HSE06 gives LaNa₂BiS₄ (P2/m) (lattice parameters set to LaAg₂BiS₄ values) a calculated Eg of 2.44 eV.